First-principles data

With r²SCAN, we obtain for Ca3Pd2As4 [C2/m, #12] an interband ε2 (0.5 eV) of 12, an interband ε2 (0.75 eV) of 4.4, an interband ε2 (1 eV) of 4.7, an interband ε2 (1.25 eV) of 5.1, an interband ε2 (1.5 eV) of 5.3 and an interband ε2 (2 eV) of 16.
With r²SCAN+rVV10, we obtain for RbAgSeCl6 [P312, #149] a mean Bader basin volume (Rb) of 28.8 Å³, a mean Bader basin volume (Ag) of 19.7 Å³, a mean Bader basin volume (Se) of 13.6 Å³ and a mean Bader basin volume (Cl) of 32.4 Å³.
Calculations on YRh5As2 [Immm, #71] with r²SCAN yield an electrons per atom (filled shells, As 4p) of 3.4 and a band centre from the Fermi level (filled shells, As 4p) of -5.08 eV.
With r²SCAN+rVV10, we obtain for MgCd5P2Cl6 [P-3m1, #164] a calculated band gap of 2.7 eV.
Calculations on CuSbF5 [C2/c, #15] with r²SCAN+rVV10 yield a nearest neighbours (Cu–F) of 1.89 Å and a nearest neighbours (Sb–F) of 1.96 Å.
Calculations on Sc4SiSe3 [I4/mmm, #139] with r²SCAN yield a field gradient Vzz (Si) of -1.48 ×10²¹ V/m² and a field gradient's asymmetry (Si) of 0.00.
With r²SCAN, we obtain for VIrPtZn [P4mm, #99] a Curie Weiss temperature of 303 K.
Calculations on Zr5FeSn3 [P63/mcm, #193] with r²SCAN yield a field gradient Vzz (Fe) of -3.16 ×10²¹ V/m², a field gradient's asymmetry (Fe) of 0.00, a field gradient Vzz (Sn) of -10.1 ×10²¹ V/m² and a field gradient's asymmetry (Sn) of 0.68.
With r²SCAN+rVV10, we obtain for CsNaBr2 [P4/nmm] a field gradient Vzz (Cs) of 0.25 ×10²¹ V/m², a field gradient's asymmetry (Cs) of 0.00, a quadrupole coupling size (Cs) of 0.021 MHz, a highest NQR line (Cs) of 0.004 MHz, a field gradient Vzz (Na) of 0.031 ×10²¹ V/m² and a field gradient's asymmetry (Na) of 0.00.
Calculations on C14H14N4O3S [P21] with r²SCAN+rVV10 shifted to the HSE06 gap yield an onset of direct absorption at 1 per μm of 3.89 eV, a calculated onset above band gap of 0.15 eV, an onset of direct absorption at 10 per μm of 4.18 eV, a direct absorption at 589 nm of 0.00 per μm and an efficiency of an ideal solar cell 0.5 μm thick by direct absorption of 0.2 %.
Calculations on BiCoIrO6 [P42nm, #102] with r²SCAN+U yield a bulk over shear modulus of 2.24, a longitudinal sound speed of 5.53 km/s, a transverse sound speed of 2.93 km/s, a mean sound speed of 3.27 km/s, a Debye temperature of 428 K and a minimum lattice thermal conductivity of 1.2 W/(m K).
With r²SCAN, we obtain for YTaIr2Sb2 [Pmn21, #31] an electrons per atom (filled shells, Y 4d) of 2.2, a band centre from the valence band top (filled shells, Y 4d) of -2.46 eV, an electrons per atom (filled shells, Ta 5d) of 3.8, a band centre from the valence band top (filled shells, Ta 5d) of -2.79 eV, an electrons per atom (filled shells, Ir 5d) of 8.1 and a band centre from the valence band top (filled shells, Ir 5d) of -3.04 eV.
Calculations on BaCaGeO4 [P21/m] with r²SCAN yield an electron density of states mass of 0.47 m_e, an effective density of conduction states at 300 K of 8.2e+18 per cm³, a distance to the next conduction band of 1.40 eV, a hole mass of 3.0 m_e, a hole density of states mass of 7.0 m_e and an effective density of valence states at 300 K of 4.6e+20 per cm³.
Calculations on Sr4Pd2Al3 [C2/m] with r²SCAN yield an electrons per atom (filled shells, Pd 4d) of 9.5, a band centre from the Fermi level (filled shells, Pd 4d) of -3.48 eV, an electrons per atom (filled shells, Al 3p) of 2.7 and a band centre from the Fermi level (filled shells, Al 3p) of -2.07 eV.
With r²SCAN+rVV10, we obtain for Sr3Al2Sb4 [C2/c, #15] a gap slope with pressure of -32.3 meV/GPa, a calculated gap slope with log volume of 1.27 eV, a calculated least direct gap slope with log volume of 1.39 eV and a hydrostatic bulk modulus of 39.2 GPa.
With r²SCAN+U, we obtain for RaY2NiO5 [Immm] a distance to the next valence band of its spin of 0.29 eV.